| formula | symmetry | case | method | remark | result |
|---|---|---|---|---|---|
| Rh | Fm-3m | decohesion at a (111) layer of platinum atoms substituting for rhodium, Pt coverage 4.0 atoms nm⁻² or 1 per 4 primitive 1×1 cells, no net cell charge, cleavage through a 2.19 Å interlayer gap | r2SCAN meta-GGA | r2SCAN probably overstates the clean faces' magnetism | largest site magnetic moment with the two halves pulled rigidly apart by 1.4 Å 0.42 μB; largest site magnetic moment with the two halves pulled rigidly apart by 2.2 Å 0.54 μB; maximum local magnetic moment at large rigid separation 0.53 μB |
| Al2Sc | Fd-3m | substrate-free layer, 0.69 nm thick, parallel to the (100) plane, 7 atomic planes, top and bottom surfaces terminated by aluminum | r2SCAN meta-GGA | the relaxation wasn't fully converged; magnetic here, unlike the bulk, perhaps spuriously; functionals differ widely on its moments | largest atomic moment, m_max 0.28 μB; min. on-site moment μ_min (negative if antiparallel to μ_max) 0.00 μB; sum of local magnetic moments per 11-atom cell 0.74 μB |
| CoAl | Pm-3m | freestanding 1.47-nm-diameter nanowire oriented along the [111] direction, 74-atom Al37Co37 repeat unit | r2SCAN on rescaled PBEsol geometries | functionals differ widely on its moments | largest atomic moment, m_max 1.26 μB; min. on-site moment μ_min (negative if antiparallel to μ_max) -0.30 μB; sum of local magnetic moments per 74-atom cell 19.20 μB |
| IrSi | Pnma | substrate-free layer, 1.66 nm thick, parallel to the (101) plane, 24 atomic layers, Ir termination top and bottom, bulk-truncated d12(Ir–Si) = 0.21 Å | PBEsol on rescaled r2SCAN geometries | functionals differ widely on its moments | largest atomic moment, m_max 0.00 μB |
| AlN | P63mc | decohesion at a (10-10) layer of manganese atoms substituting for aluminum, wurtzite phase, Mn areal density 1.62 nm⁻², i.e. 1 per 4 in-plane primitive cells, no net charge, cleavage between atomic layers separated by 1.79 Å, mixed Al/N termination on each side | r2SCAN meta-GGA | - | maximum local magnetic moment at large rigid separation 3.67 μB |